| compound | space group | system | functional | E$_{vac}$ − E$_F$ [eV] |
|---|---|---|---|---|
| BaScAs | P4/nmm, no. 129 | (101) surface plane, 4.0 Å thin film | optB88-vdW | 3.22 |
| CaMgPt$_2$Al$_2$ | P$\bar{3}$m1, no. 164 | (10$\bar{1}$0) surface plane, 15.2 Å thin film | DFT-r2SCAN | 4.23 |
| La$_2$NBi | P4/nmm, no. 129 | (100) surface plane, 7.2 Å thin film | DFT-r2SCAN | 2.87 |
| MgPtPdGe | F$\bar{4}$3m, no. 216 | (110) surface plane, 6.6 Å thin film | DFT-r2SCAN | 4.43 |